Simulation summary

formula	method	remark	dissociation energy D_0 [eV]
gas-phase reaction SeF5⁻ → SeF4 + F⁻	ωB97M-V//ωB97X-D3(BJ)	not checked against measurements	3.09
gas-phase dissociation Bi(NMe2)3⁺ → Bi(NMe2)2 + NMe2⁺	ωB97M-V//ωB97X-D3(BJ)	not checked against measurements; a ground state's spin is unsure; the ion is taken intact, though it has a lower isomer	3.86
unimolecular dissociation pathway SnH3(CF3)⁻ → CF3⁻ + SnH3 in vacuum	ωB97M-V//ωB97X-D3(BJ)	not checked against measurements	1.31
the gas-phase dissociation TeH(CF3)⁺ → Te(CF3) + H⁺	ωB97M-V//ωB97X-D3(BJ)	not checked against measurements	6.95
gas-phase dissociation RuCpH⁻ → RuH + Cp⁻	ωB97M-V//ωB97X-D3(BJ)	not checked against measurements; a ground state's spin is unsure	2.52
gas-phase dissociation SnMe3(NCO)⁻ → SnMe3⁻ + NCO	ωB97M-V//ωB97X-D3(BJ)	not checked against measurements	2.77
gas-phase dissociation AlCl(NEt2)⁻ → AlCl⁻ + NEt2	ωB97M-V//ωB97X-D3(BJ)	not checked against measurements	3.51
gas-phase reaction SnHCl2⁻ → SnCl2⁻ + H	ωB97M-V//ωB97X-D3(BJ)	not checked against measurements	2.70
the gas-phase dissociation V(OiPr)3⁻ → V(OiPr)2⁻ + OiPr	ωB97M-V//ωB97X-D3(BJ)	not checked against measurements	3.98
MoOI2⁺ + O dissociation pathway of isolated MoO2I2⁺	ωB97M-V//ωB97X-D3(BJ)	not checked against measurements	4.64
gas-phase dissociation GaHMeCl⁻ → GaMeCl⁻ + H	ωB97M-V//ωB97X-D3(BJ)	not checked against measurements	1.93
SiCl(NH2)⁺ + Cl dissociation pathway of isolated SiCl2(NH2)⁺	ωB97M-V//ωB97X-D3(BJ)	not checked against measurements	4.72